DFT results

| Formula | Symmetry | System | Theory | Remark | Result |
|---|---|---|---|---|---|
| AuPbSeF | P4/nmm | - | LDA | - | hole conductivity effective mass (directional harmonic mean) 0.338 mₑ |
| Br4Cl2LiRbTe | No. 5 | - | r2SCAN | doubtful | hole conductivity effective mass (directional harmonic mean) 4.309 mₑ |
| C14H8Se2 | No. 61 | - | rVV10 | - | hole conductivity effective mass (directional harmonic mean) 1.502 mₑ |
| SrAg2Se2 | C2/c | - | r2SCAN+SOC | - | hole conductivity effective mass (directional harmonic mean) 0.580 mₑ |
| CaN6 | No. 70 | biaxially strained by -3.6% in the (100) plane, cell otherwise fixed | SCAN | doubtful | hole conductivity effective mass (directional harmonic mean) 4.636 mₑ |
| Ca2Hf7O16 | No. 148 | - | PBEsol | - | hole conductivity effective mass (directional harmonic mean) 3.277 mₑ |
| CaSn2Te3 | No. 164 | (0001) in-plane biaxial strain of -1% | BEEF-vdW | - | hole conductivity effective mass (directional harmonic mean) 0.154 mₑ; strain energy 1.273 meV/atom; mean in-plane stress σ∥ (positive = tensile) -0.589 GPa |
| Pb5SrTe6 | No. 12 | - | r2SCAN | doubtful | hole conductivity effective mass (directional harmonic mean) 0.224 mₑ |
| MgPb4SSe4 | I4/m | at 3 GPa | AM05 | - | hole conductivity effective mass (directional harmonic mean) 0.183 mₑ |
| AlNO2Zn2 | No. 36 | - | PBEsol | - | hole conductivity effective mass (directional harmonic mean) 0.976 mₑ; Hill shear modulus 61.30 GPa; polycrystalline Young's modulus (Hill) 162.9 GPa; Poisson's ratio (Voigt–Reuss–Hill average) 0.329; polycrystalline longitudinal sound velocity 6.944 km/s |
| K2LaReN4 | I-4 | - | TM | - | hole conductivity effective mass (directional harmonic mean) 2.538 mₑ |
| Pb2Sb2Te3S2 | Cm | - | r2SCAN | - | hole conductivity effective mass (directional harmonic mean) 0.176 mₑ |
| HfNO2Y | No. 24 | pressure: 20 GPa | r2SCAN+rVV10 | - | hole conductivity effective mass (directional harmonic mean) 1.031 mₑ |
| C6H6N2O2Te | No. 2 | (001) in-plane biaxial strain of -1% | rVV10 | - | hole conductivity effective mass (directional harmonic mean) 2.139 mₑ; strain energy 0.157 meV/atom; mean in-plane stress σ∥ (positive = tensile) -0.152 GPa |
| CdF4Pb | No. 123 | pressure: 5 GPa | PBEsol | - | hole conductivity effective mass (directional harmonic mean) 2.151 mₑ |
| Al7P6Sb | No. 8 | +0.75% axial strain in the [010] direction | r2SCAN | - | hole conductivity effective mass (directional harmonic mean) 0.366 mₑ; strain energy 0.472 meV/atom; uniaxial stress (tension positive) 0.944 GPa |